DFT results

With r²SCAN, we obtain for Y6P5Se (C2/m) an E_f of -1.96 eV/atom.

With r²SCAN, we obtain for barium chromium arsenide (BaCr2As2) (No. 139) a worst-axis resistivity scaling figure of merit ρ0 × λ of 61.7 ×10⁻¹⁶ Ω m².

With r²SCAN, we obtain for Sc3ZrNi2 intermetallic (No. 26) a Sc 3d electron count per atom (filled states) of 1.9, a band center ε_3d − EF of occupied Sc states of -1.52 eV, a Zr 4d electron count per atom (filled states) of 3.2, a band center ε_4d − EF of occupied Zr states of -1.75 eV, a Ni 3d electron count per atom (filled states) of 8.8 and a band center ε_3d − EF of occupied Ni states of -2.22 eV.

With r2SCAN+rVV10, we obtain for C21H24O8S2 (No. 1) a volume of 9.5 Å3/atom.

With r²SCAN, we obtain for TiNi7 (Fm-3m) a DOS at EF of 1.06 per eV per atom.

Calculations on RhSbSe3 (No. 62) with r²SCAN yield an E_f of -0.43 eV/atom.

With r²SCAN, we obtain for titanium manganese phosphide (Ti6MnP2) (No. 189) a Vzz at the Mn nucleus of 4.12 ×10²¹ V/m², a manganese electric field gradient (EFG) asymmetry parameter of 0.00, a size of the Mn NMR quadrupolar coupling CQ of 32.9 MHz, a highest Mn NQR frequency of 9.86 MHz, a Vzz at the P nucleus of 0.68 ×10²¹ V/m² and a phosphorus electric field gradient (EFG) asymmetry parameter of 0.00.

With r²SCAN, we obtain for Ca3PtIn3Si2 (P-62m) a second-order elastic constant C11 of 122 GPa, a second-order elastic constant C12 of 31.8 GPa, a second-order elastic constant C13 of 50.7 GPa, a second-order elastic constant C33 of 113 GPa and a second-order elastic constant C44 of 58.1 GPa.

Calculations on ErLiP4O12 (No. 15) with r2SCAN shifted to the HSE06 gap (remark: 4f levels left out) yield a direct absorption onset at α = 1 μm⁻¹ of 8.63 eV, a calculated absorption threshold measured from the band-gap energy of 0.54 eV, a direct absorption onset at α = 10 μm⁻¹ of 9.16 eV, a direct optical absorption coefficient α at λ = 589 nm of 0.00 per μm and an ideal PCE at 0.5 μm absorber thickness (direct transitions only) of 0.0 %.

Calculations on tantalum chromium phosphide (TaCrP) (No. 189) with r²SCAN yield a mean Bader atomic volume of tantalum of 13.6 Å^3, a mean Bader atomic volume of chromium of 10.4 Å^3 and a mean Bader atomic volume of phosphorus of 16.3 Å^3.

Calculations on barium phosphide (BaP3) (No. 12) with HSE yield a calculated direct gap Eg^dir of 1.29 eV and a calculated band gap including spin-orbit coupling of 1.17 eV.

With r²SCAN, we obtain for potassium mercury fluoride (K4HgF6) (No. 167) a mean Bader atomic volume of potassium of 19.4 Å^3, a mean Bader atomic volume of mercury of 16.9 Å^3 and a mean Bader atomic volume of fluorine of 16.7 Å^3.

With r²SCAN, we obtain for Ce3Sn (Pm-3m) an E_f of -0.52 eV/atom.

Calculations on cesium osmium oxide (Cs3OsO5) (No. 63) with r²SCAN yield an effective hole mass parallel to a of 12 m0 and a hole eff. mass (b direction) of 14 m0.

With r²SCAN, we obtain for ScZrBi intermetallic (No. 129) a closest Sc–Bi contact distance of 3.00 Å and a shortest Zr–Zr distance of 3.03 Å.

With r²SCAN, we obtain for Ti2MnCo intermetallic (No. 123) a size of the Mn NMR quadrupolar coupling CQ of 23.7 MHz, a highest Mn NQR frequency of 7.10 MHz, a Vzz at the Co nucleus of 2.99 ×10²¹ V/m², a cobalt electric field gradient (EFG) asymmetry parameter of 0.00, a size of the Co NMR quadrupolar coupling CQ of 30.4 MHz and a highest Co NQR frequency of 6.52 MHz.

Calculations on cesium strontium neptunium sulfide (Cs2Sr2NpS6) (No. 12) with r2SCAN+rVV10 yield a size of the Sr NMR quadrupolar coupling CQ of 25.6 MHz and a highest Sr NQR frequency of 4.26 MHz.

Calculations on Ca2Pt4Ge3Bi (No. 115) with r²SCAN yield a Ca-3d N(EF) per eV per Ca atom of 0.30, a Pt-5d N(EF) per eV per Pt atom of 0.34, a Ge-4s N(EF) per eV per Ge atom of 0.068, a Ge-4p N(EF) per eV per Ge atom of 0.47, a Bi-6s N(EF) per eV per Bi atom of 0.085 and a Bi-6p N(EF) per eV per Bi atom of 0.33.

With r2SCAN+rVV10, we obtain for WLa2Te6O18 (No. 158) an incompressibility of 59 GPa.

Calculations on yttrium iridium germanide (Y2Ir3Ge5) (No. 72) with r²SCAN yield a second-order elastic constant C44 of 73.0 GPa, a second-order elastic constant C55 of 37.5 GPa and a second-order elastic constant C66 of 71.7 GPa.

With r²SCAN, we obtain for YGa2Si (P4/mmm) an E_f of -0.41 eV/atom.

With r2SCAN+rVV10, we obtain for yttrium indium titanium telluride (Y3In3TiTe8) (No. 166) a second-order elastic constant C11 of 63.4 GPa, a second-order elastic constant C12 of 15.1 GPa, a second-order elastic constant C13 of 17.7 GPa, a second-order elastic constant C33 of 49.5 GPa, a second-order elastic constant C44 of 28.3 GPa and a second-order elastic constant C14 of -10.7 GPa.

With r2SCAN+rVV10, we obtain for YMgBi2 intermetallic (No. 129) a bare Drude plasma energy of 4.02 eV, a lowest principal unscreened plasma frequency of 1.99 eV, a lowest plasmon frequency of 13.68 eV, a solar absorptivity of the opaque material of 47 %, a daylight transmission at 10 nm thickness of 22 % and a width of the hyperbolic region of 0.00 eV.

With r²SCAN, we obtain for Y5CuAl4 intermetallic (No. 123) a shear modulus of 32.3 GPa, a Young modulus of 83.5 GPa, a Poisson's ratio ν of 0.29, a D_calc of 4.46 g/cm^3, a bulk modulus of 67.1 GPa and a universal anisotropy index A^U of 4.5.